First-principles data

| crystal | case | functional | remark | work function with the adsorbate [eV] |
|---|---|---|---|---|
| clean c-TaN(100) with a distorted structure | adsorbed atomic Cl, coverage 0.65 × 10¹⁴ cm⁻² | r2SCAN on r2SCAN+rVV10 geometries | the thin slab distorts; the surface is metastable, as it has a lower form | 3.71 |